| Crystal | Symmetry | Case | Method | Remark | Ballistic conductance per unit width [G₀/nm] | Ballistic electrical conductance divided by cross-section area [×10¹⁵ S/m²] | Conductance per unit cross section relative to bulk in the ballistic limit | Electrical conductivity normalized to the bulk value for the same constant relaxation time |
|---|---|---|---|---|---|---|---|---|
| Mo3Si (trimolybdenum silicide) | Pm-3n, No. 223 | suspended (100)-oriented film, 1.41 nm in thickness,, 11-layer slab, Mo/Si-terminated on both sides, transport along the lower-conductivity in-plane <100> direction at 300 K | DFT-r2SCAN | not checked against measurements | 13.1 | 0.722 | 0.874 | 0.545 |